First-principles data

## Zr3AgZn2 (P4/mmm), neutral Zr vacancy (8-fold site), 24-atom cell
DFT (r2SCAN) results
average outward displacement of the defect's nearest neighbors: -0.224 angstrom
largest displacement magnitude among host-lattice atoms: 0.224 angstrom